We ran r2SCAN+SOC on a (001)-oriented surface of NdSbTe (#129) (9.2 Å thick film) (remark: doubtful: the cells may be in different spin or electronic states, so their differences needn't come from the stated change) and found that its net moment is 1.00 μB/atom.
We ran r2SCAN on MgZr3Co2 (#123) and found that its net moment is 0.40 μB/atom.
When MgNb2Ir3 (P4/mmm) is calculated with PBEsol, the density of states within about 0.2 eV of the Fermi level is 0.786 states/eV per atom.
When the Si_Au^{0} defect in BaAuIn2Si (#107) (25-atom cell, chemical potentials of the pure elements) is calculated with PBEsol, the defect formation energy is 1.27 eV.
When a (110)-oriented surface of Ca2LaY (#99) (5.3 Å thick film) is calculated with r2SCAN+SOC (remark: doubtful), the density of states within about 0.2 eV of the Fermi level is 1.550 states/eV per atom.
When a (10-11)-oriented surface of MnSn (#191) (10.6 Å thick film) is calculated with HSE06 (remark: doubtful: it includes the strain energy of another functional's geometry), the surface energy is 0.62 J/m2.
We ran r2SCAN+SOC on Pd3Se4 (#12) and found that its density of states within about 0.4 eV of the Fermi level is 0.486 states/eV per atom.
We ran PBEsol+DMFT on the Mn_Fe defect in L12 Fe3Ge (on 1 of 24 sublattice sites) and found that its largest lasting moment of a d shell in the paramagnet is 2.774 μB and its largest instantaneous moment of a d shell is 3.138 μB.
When BaSbSe2F (#14) is calculated with vdW-DF-cx, the calculated widest gap near the Fermi level is 1.259 eV and the calculated gap between filled and empty levels is 1.259 eV.
We ran MS-B86bl on TaMoC2 (#143) and found that its density of states within about 0.4 eV of the Fermi level is 0.303 states/eV per atom.
We ran MACE-MPA-0 (machine-learned potential) on Ca2Pb2Te3S (I4/mmm) and found that its shear modulus (Hill average) is 22.41 GPa, its Young's modulus (Hill average) is 56.55 GPa, its highest zone-centre vibration of the computed cell is 188.6 cm⁻¹, its Poisson's ratio (Hill average) is 0.262, its longitudinal speed of sound in a polycrystal is 3.453 km/s and its transverse speed of sound in a polycrystal is 1.961 km/s.
We ran TM on a (11-20)-oriented surface of ZrNb3Al2C2 (#156) (7.8 Å thick film) (remark: doubtful: it includes the strain energy of another functional's geometry) and found that its surface energy is 2.79 J/m2.